r²SCAN on HSE06 geometries predicts that a defect pair of an aluminum-on-hafnium substitution and a titanium-on-hafnium substitution in HfZrO₄ (space group Pc) (polar orthorhombic phase, Hf and Zr in alternate (001) planes, charge 0, spin 1/2, about C1 symmetry, nucleus: Zr with 7 O at 2.01 to 2.28 Å, 2.25 Å from the atom with the most spin) (remark: a lower, rearranged state exists; the isotropic part lacks core polarization; in a test radical the isotropic part was over 25% off the all-electron value) has a Zr-91 spin-dipolar hyperfine constant A_dip (A∥ = A_iso + 2A_dip) of -0.51 MHz. DD-PBE0 on HSE06 geometries gives a defect pair of a chlorine-on-oxygen substitution and a lanthanum-on-zirconium substitution in monoclinic ZrO₂ (charge -1, spin 1/2, on the O site with 3 Zr at a mean 2.09 Å, about C1 symmetry, nucleus: Zr with 6 O at 2.05 to 2.30 Å and 1 Cl at 2.49 Å, with the most spin) (remark: hardly checked against measurements for such a metal; the orbital term is left out, and may be large; the isotropic part lacks core polarization) a Zr-91 spin-dipolar hyperfine constant A_dip (A∥ = A_iso + 2A_dip) of 10.0 MHz. HSE06 predicts that an oxygen divacancy in zircon (ZrSiO₄) (charge +1, spin 1/2, about C2v symmetry, nucleus: Zr with 6 O at 2.11 to 2.23 Å, 2.95 Å from the atom with the most spin) (remark: hardly checked against measurements for such a metal; the orbital term is left out, and may be large; the isotropic part lacks core polarization) has a Zr-91 spin-dipolar hyperfine constant A_dip (A∥ = A_iso + 2A_dip) of -4.31 MHz. DD-PBE0 on HSE06 geometries gives Sc on Al's site next to Zr on Al's site in wurtzite AlN (space group P63mc) (charge -1, spin 1, about Cs symmetry, nucleus: Zr with 5 N at 2.09 to 2.71 Å, part of the defect and with the most spin) (remark: hardly checked against measurements for such a metal; the orbital term is left out, and may be large; the isotropic part lacks core polarization) a Zr-91 spin-dipolar hyperfine constant A_dip (A∥ = A_iso + 2A_dip) of -6.88 MHz. PBEsol on HSE06 geometries predicts that Cl on O's site next to Zr on Al's site in α-Al2O3 (space group R-3c) (charge +1, spin 1/2, about C1 symmetry, nucleus: Zr with 5 O at 2.01 to 2.27 Å and 1 Cl at 2.39 Å, part of the defect and with the most spin) (remark: hardly checked against measurements for such a metal; the orbital term is left out, and may be large; the isotropic part lacks core polarization) has a Zr-91 spin-dipolar hyperfine constant A_dip (A∥ = A_iso + 2A_dip) of 24.3 MHz.